Calculated properties

Calculations on HfCl4 adsorbed on a full inhibitor layer of butanethiol (bound by BuSH + NH2* → C4H9S* + NH3; 3.8 per nm²) on aminated (001) surface of monoclinic HfO2 with bridging NH2 and OH densities of 3.8 and 3.8 nm⁻², respectively (surface cell area 1.06 nm², p = 10 Pa) with transition-state theory on r2SCAN+rVV10 (remark: not checked against measurements; the slab has a lower form; with estimated vibrations) yield a log10(equilibrium coverage) of the molecularly adsorbed species at 250 °C, as a fraction of sites and with reactions neglected of -10.1.
Calculations on bis(cyclopentadienyl)dimethylhafnium adsorbed on a full inhibitor layer of aniline (bound by aniline → C6H6N* + ½ H2; 5.4 per nm²) on bare copper(111) (surface cell area 1.48 nm², p = 10 Pa) with transition-state theory on r2SCAN+rVV10 (remark: not checked against measurements; with estimated vibrations) yield a log10(equilibrium coverage) of the molecularly adsorbed species at 250 °C, as a fraction of sites and with reactions neglected of -10.1.
With r2SCAN+rVV10, we obtain for the reaction Hf(NMe2)4 → Hf(NMe2)3* + NMe2* (Hf(NMe2)4 = tetrakis(dimethylamido)hafnium) at a full inhibitor layer of butanethiol (bound by BuSH → C4H9S* + H*; 3.6 per nm²), less one molecule per cell, on bare CoSi2(111), ending in a Si-Co-Si trilayer (1.10 nm² cell) (remark: an unconfirmed saddle) a Bader partial charge on the reacting Si atom in the transition-state structure of 1.12 e, a Bader partial charge on the reacting Hf atom in the transition-state structure of 2.32 e and a Bader partial charge on the reacting N atom in the transition-state structure of -1.46 e.
Calculations on the reaction Si-H* + Hf(NEtMe)4 → Si-NEtMe* + HfH(NEtMe)3 (Hf(NEtMe)4 = tetrakis(ethylmethylamido)hafnium) on Si(110), with one H on each top Si atom (1.25 nm² cell, gas at 10 Pa) with transition-state theory on ωB97M-V//r2SCAN+rVV10 (remark: r2SCAN+rVV10 missed its lab check on sticking probabilities; crowded by its periodic images; from a constrained structure, not a true saddle; with estimated vibrations) yield a log10(net TOF / s⁻¹) at 150 °C, without competing reactions of -9.2, a log10(net TOF / s⁻¹) at 250 °C, without competing reactions of -8.0, a log10(net TOF / s⁻¹) at 350 °C, without competing reactions of -7.2 and a log10(net TOF / s⁻¹) at 450 °C, without competing reactions of -6.5.
With ωB97M-V//r2SCAN+rVV10, we obtain for the reaction O-H* + Ru(tmm)(CO)3 → O-Ru(CO)3(tmm·H)* (Ru(tmm)(CO)3 = tricarbonyl(trimethylenemethane)ruthenium) at a full inhibitor layer of (dimethylamino)trimethylsilane (bound by SiMe3(NMe2) + H* → SiC3H9* + C2H7N; 2.5 per nm²), less one molecule per cell, on α-cristobalite SiO2(101) slab terminated by single silanols at a coverage of 4.9 nm⁻² (A = 1.63 nm² per cell) (remark: not checked against measurements) a saddle-point energy relative to the isolated reactants of 0.61 eV, an activation energy from the adsorbed state of 1.41 eV, an increase in TS energy caused by the inhibitor, relative to the uninhibited surface, each at its best site of -0.13 eV and a reaction energy with the products still adsorbed, referenced to the separated reactants of -0.80 eV.
With transition-state theory on rev-vdW-DF2//r2SCAN+rVV10, we obtain for the reaction Ru(tmm)(CO)3 → Ru(tmm)(CO)2* + CO* (Ru(tmm)(CO)3 = tricarbonyl(trimethylenemethane)ruthenium) at a full inhibitor layer of acetylacetone (enol) (bound by Hacac → C5H7O2* + ½ H2; 3.3 per nm²), less one molecule per cell, on bare molybdenum(110) (surface cell area 1.54 nm², p = 10 Pa) (remark: not checked against measurements; from a constrained structure, not a true saddle; the top may be a constrained point on the way into the layer; the top may be too high; with estimated vibrations) a log10 k_fwd (k_fwd in s⁻¹, adsorbed reactant) at 250 °C of 5.3, a log10(k_rev/s⁻¹) at 250 °C of 0.2 and a lg(r_f / s⁻¹) per site, reverse reaction excluded, T = 250 °C of -4.8.
Calculations on the reaction MoO2Br2 → MoO2Br* + Br* on bare TaN(100), cubic phase, distorted (A = 1.54 nm² per cell) with optB88-vdW//r2SCAN+rVV10 (remark: r2SCAN+rVV10 missed its lab check on barriers; a structure isn't fully relaxed; its electronic state is in doubt; other bonds change too; the ideal slab's distortion is peculiar to this cell) yield an activation energy from the adsorbed state of 0.38 eV and a saddle-point energy relative to the isolated reactants of -5.59 eV.
Calculations on MoCl5 adsorbed on a full inhibitor layer of octylphosphonic acid (bound by OctPO3H2 → PC8H18O3* + ½ H2; 5.4 per nm²) on bare tungsten(110) (A = 1.48 nm² per cell) with rev-vdW-DF2//r2SCAN+rVV10 (remark: not checked against measurements; the adsorbed precursor is ionized, so this holds only at about one per cell) yield an energy change on adsorption of the intact molecule (negative if bound) of -1.46 eV.
With rev-vdW-DF2//r2SCAN+rVV10, we obtain for the reaction RuO4 → RuO3* + O* at a full inhibitor layer of benzenethiol (bound by PhSH → C6H5S* + ½ H2; 1.9 per nm²) on bare Ru(0001) (1.57 nm² cell) (remark: not checked against measurements; its electronic state is in doubt; the inhibitors move aside, over an unknown barrier) a reaction energy with the products still adsorbed, referenced to the separated reactants of -4.01 eV.
With r2SCAN+rVV10, we obtain for the reaction Co(CO)3(NO) → O* + C3CoNO3* at a full inhibitor layer of aniline (bound by aniline → C6H6N* + ½ H2; 4.5 per nm²), less one molecule per cell, on clean (100) surface of TiN (A = 1.78 nm² per cell) a Bader partial charge on the reacting Ti atom in the transition-state structure of 1.89 e and a Bader partial charge on the reacting O atom in the transition-state structure of -0.78 e.
With transition-state theory on r2SCAN+rVV10, we obtain for the reaction MoCl5 → MoCl4* + Cl* at a full inhibitor layer of (dimethylamino)dimethyl(3,3,3-trifluoropropyl)silane (bound by SiMe2(C2H4CF3)(NMe2) + H* → SiC5H10F3* + C2H7N; 1.8 per nm²) on amorphous Al2O3 with 7.2 OH/nm² (surface cell area 1.11 nm², p = 10 Pa) (remark: not checked against measurements; a product has no bond to the surface, and might desorb; a surface atom is drawn up, over an unknown barrier; an unconfirmed saddle; one patch of a glass that a learned potential made; other bonds change too; the product can fall back, so it assumes a further step that takes 1 s; the slab has a lower form; with estimated vibrations) a log10(net TOF / s⁻¹) at 250 °C, without competing reactions of -2.7, a log10(net TOF / s⁻¹) at 400 °C, without competing reactions of -3.0 and a log10(net TOF / s⁻¹) at 550 °C, without competing reactions of -4.8.
Calculations on the reaction N-H* + Mn(EtCp)2 → N-Mn(EtCp)* + EtCpH (Mn(EtCp)2 = bis(ethylcyclopentadienyl)manganese) on amorphous Si3N4 with 4.3 NH2 and 4.3 NH per nm² (1.16 nm² cell) with HSE06-D3(BJ)//r2SCAN+rVV10 (remark: not checked against measurements; its edge-sharing tetrahedra may be unusually reactive; one patch of a glass that a learned potential made; the gas's spin state is unsure; the slab has a lower form) yield a reaction energy with the products still adsorbed, referenced to the separated reactants of -1.49 eV and a ΔE_rxn (separated reactants → separated products) of -0.59 eV.